First-principles data

Within DFT-r2SCAN, lithium orthogermanate (Cmcm, #63) is found to have a mean on site force constant (Li) of 88 N/m, a mean on site force constant (Ge) of 591 N/m and a mean on site force constant (O) of 233 N/m.
Within r²SCAN + spin-orbit coupling, valence-band holes in rubidium tin arsenide (Rb2SnAs2) (Ibam, #72) (remark: The undoped crystal's own electrons and holes change the coefficient by 10 μV/K or more up to 10¹⁸ per cm³ at 900 K, and the second set's often at heavier doping and lower temperature too. Those values hang on the gap, and on giving electrons and holes the same relaxation time. r2SCAN usually makes a gap too narrow. HSE06 gives these bands a gap of 1.59 eV) is found to have a Seebeck coefficient at 300 K (doping 1e+18 per cm³) of 544 μV/K, a Seebeck coefficient at 300 K (doping 1e+19 per cm³) of 348 μV/K, a Seebeck coefficient at 300 K (doping 1e+20 per cm³) of 168 μV/K and a Seebeck coefficient at 300 K (doping 1e+21 per cm³) of 59 μV/K.
Within r²SCAN + spin-orbit coupling, valence-band holes in yttrium silver telluride (YAg3Te3) (R-3, #148) is found to have a Seebeck coefficient at 900 K (doping 1e+18 per cm³) of 580 μV/K, a Seebeck coefficient at 900 K (doping 1e+19 per cm³) of 390 μV/K, a Seebeck coefficient at 900 K (doping 1e+20 per cm³) of 223 μV/K and a Seebeck coefficient at 900 K (doping 1e+21 per cm³) of 85 μV/K.
Within DFT-r2SCAN, C15 LaNi2 (Fd-3m) is found to have a mean on site force constant (La) of 83 N/m and a mean on site force constant (Ni) of 81 N/m.
Within DFT-r2SCAN, francium lanthanum fluoride (FrLaF4) (Pnma, #62) is found to have an energy above hull of 0.0 meV/atom, a density of 6.47 g/cm³ and a formation energy with spin-orbit coupling of -3.945 eV/atom.
zinc chromium nitride (ZnCrN2) (Pna21, #33) (at 300 K) was studied in DFT-r2SCAN, where its median free path (heat carriers) equals 240 nm, its median speed (heat carriers) equals 3.3 km/s and its median lifetime (heat carriers) equals 63 ps.
ordered Ge0.4375Si0.5625 (Pm, #6) was studied in DFT-r2SCAN, where its hole Frohlich coupling equals 0.002, its hole polaron binding equals 0.032 meV, its hole polaron mass equals 0.19 m_e and its mean longitudinal polar phonon equals 17 meV.
Valence-band holes in α-dibismuth trimolybdenum dodecaoxide was studied in r²SCAN + spin-orbit coupling, where its Seebeck coefficient at 900 K (doping 1e+18 per cm³) equals 737 μV/K, its Seebeck coefficient at 900 K (doping 1e+19 per cm³) equals 539 μV/K, its Seebeck coefficient at 900 K (doping 1e+20 per cm³) equals 341 μV/K and its Seebeck coefficient at 900 K (doping 1e+21 per cm³) equals 148 μV/K.
Within HSE06 + spin-orbit coupling, Ge2As2Se5 (P-3m1) is found to have a undoped Seebeck coefficient with scattering by density of states (600 K) of -106 μV/K and a undoped Seebeck coefficient with scattering by density of states (900 K) of -117 μV/K.
Within DFT-r2SCAN, H-type lanthanum pyrosilicate is found to have a mean linear thermal expansion at 300 K of 10.5 ppm/K, a mean linear thermal expansion from 300 to 1000 K of 11.7 ppm/K, a fully quasi harmonic thermal expansion at 300 K of 11.1 ppm/K, a mean Gruneisen parameter at 300 K of 1.13, a thermal pressure at 300 K of 2.5 MPa/K and a zero point swelling of 0.72 % of volume.
Within DFT-r2SCAN, laffittite (AgHgAsS3) is found to have an elastic constant (C11) of 69.1 GPa, an elastic constant (C12) of 28.2 GPa, an elastic constant (C13) of 22.8 GPa, an elastic constant (C22) of 70.8 GPa, an elastic constant (C23) of 26.7 GPa and an elastic constant (C33) of 45.8 GPa.
platinum telluride (Pt2Te) (P63/mmc, #194) was studied in DFT-r2SCAN, where its rms displacement along one axis at 298 K (Pt) equals 0.078 Å and its rms displacement along one axis at 298 K (Te) equals 0.084 Å.